crystal	symmetry	case	method	remark	result
rhombohedral MgZn5O6	R3, #146	-2% (0001) biaxial strain	HSE06@PBE	-	calculated band-gap energy 2.8 eV
monoclinic ZrWGa6	C2/m, #12	+2% biaxial strain parallel to (010), zero out-of-plane strain	vdW-DF-cx	-	average DOS within approximately ±0.2 eV of the Fermi level 0.355 states/eV per atom
tetragonal PbVGe2	P4/mmm, #123	-	DFT-r2SCAN	doubtful: it includes the strain energy of another functional's geometry	formation energy per atom 0.5 eV/atom
orthorhombic NaSrCrO3	Cmce, #64	-	DFT-r2SCAN	-	largest atomic spin magnetic moment 2.690 Bohr magnetons
cubic BaZnFeH6	F-43m, #216	-	DFT-PBE	-	formation energy per atom -0.1 eV/atom
monoclinic HfWTi2O8	Pm, #6	ε_[100] = -3%, uniaxial	DFT-r2SCAN	-	a-axis length 4.580 Å; unit cell dimension b 3.029 Å; c-axis lattice parameter 9.611 Å; D_calc 7.298 g/cm³; mean nearest-neighbor separation 1.965 Å; shortest W–neighbor distance in the first coordination shell 1.887 Å
Rb2KCrF6	Fm-3m	-	MS2	-	m_e* 2.61 m_0
hexagonal HfVB2	P63/mmc, #194	-	DFT-PBE	-	volume per atom 12 Å3/atom
trigonal ordered CuIn0.5Ga0.5O2	P-3m1, #164	ε_[1-100] = +1.2%, uniaxial	DFT-HSE06	-	calculated band-gap energy 1.9 eV
monoclinic ordered ScIn0.5Ga0.5S3	Cm, #8	-2% (001) biaxial strain	r²SCAN+rVV10	-	m_e* 0.55 m_0
RuNi	P2/m	-	AM05	-	calculated band-gap energy 0.0 eV
tetragonal CaPbTe2	P4/mmm, #123	-	revPBE	-	m_e* 0.14 m_0